At the rev-vdW-DF2 level, a freestanding sheet of Sn₂PtSe₆ [R3̄, #148] (1-layer-thick film) shows an E_vac − E_VBM of 6.29 eV.
At the HISS level, a (100)-oriented surface of triiron aluminide [I4/mmm, #139] (t_film = 10.0 Å) shows a largest on-site spin moment of 3.154 Bohr magnetons.
According to LDA, a (110)-oriented surface of MgPtCuIn [F4̄3m, #216] (t_film = 9.0 Å) (remark: doubtful) has a near-Fermi-level density of states (DOS, window half-width ≈ 0.2 eV) of 0.281 states/eV per atom.
According to r²SCAN+D3(BJ)-ATM, neutral interstitial S (Sᵢ) in Hf₂Zr₂S₅Se₃ [P3m1, #156] (36 atoms per supercell, pure elements as reference) has a formation enthalpy of 1.09 eV.
According to rMS-RPBEl, a (110)-oriented surface of MnFe₂CoPt₂ [P4mm, #99] (t_film = 7.4 Å) (remark: doubtful) has a workfunction of 4.63 eV.
According to HSE06, a (010)-oriented surface of Mg₄La₂PtAg [Amm2, #38] (t_film = 6.6 Å) (remark: doubtful: it includes the strain energy of another functional's geometry) has an E_surf of 0.93 J m-2.
According to LDA, the (100) surface of AgSn4Sb5 [I4/mmm] (8.5 Å film) has a near-Fermi-level density of states (DOS, window half-width ≈ 0.2 eV) of 0.295 states/eV per atom.
According to r²SCAN+SOC, a (110)-oriented surface of Sc₄RhPd₃ [P4/mmm, #123] (t_film = 4.5 Å) (remark: doubtful: it includes the strain energy of another functional's geometry) has an E_surf of 1.32 J m-2.